Calculated properties

compound & space group & case & theory & work function Φ [eV] \\
\hline
rhombohedral Rh$_4$Cu(10-11) surface & R-3m & 6.9 Å film & HSE12s & 4.4 \\
tetragonal VPt$_4$(100) surface & I4/m & 9.2 Å film & WC & 5.1 \\